Computed values

| Crystal | Space group | Case | Functional | Remark | Result |
|---|---|---|---|---|---|
| Bi2S3 | - | sheet, +2% biaxial strain in its plane | DFT-PBEsol | - | ionization potential 5.95 eV |
| tetragonal Fe₂Pt₂Co₃ intermetallic | I4/mmm, tetragonal | - | DFT-PBE | - | magnetic moment 1.62 μB/atom |
| TiSnS4 | I-4 | - | PET-OMAD-S (machine-learned potential) | without LO-TO splitting | highest zone-center phonon 419 cm-1 |
| Hf4WC5 | R-3m | -0.5% biaxial strain in the (0001) plane | DFT-PBEsol | - | lattice constant a 3.197 Å; lattice constant c 39.55 Å; density 13.63 g/cm³; mean distance to the nearest neighbour 2.254 Å; shortest distance from Hf to its first shell of neighbours 2.273 Å; longest distance from Hf to its first shell of neighbours 2.295 Å |
| monoclinic NaAuH₂O₂ | Pm, monoclinic | - | DFT-PBEsol | - | calculated band gap 0.00 eV |
| Mg3ZnS2Se2 | I4/mmm | +1.5% uniaxial strain along [100] | HSE06@PBE | - | calculated band gap 1.02 eV |
| trigonal ordered Cd₀.₅Hg₀.₅Se₀.₅Te₀.₅ | P3m1, trigonal | under +2.25% shear between [0001] and [11-20] | DFT-r2SCAN | - | mean distance to the nearest neighbour 2.711 Å; shortest distance from Cd to its first shell of neighbours 2.658 Å; longest distance from Cd to its first shell of neighbours 2.808 Å |
| orthorhombic Ag₂InSn intermetallic | Cmmm, orthorhombic | -2% biaxial strain parallel to (010) | DFT-PBE | doubtful | density of states within about 0.2 eV of the Fermi level 0.293 states/eV per atom; mean Fermi velocity 11.31 10⁵ m/s; energy relative to the unstrained cell 8.418 meV/atom |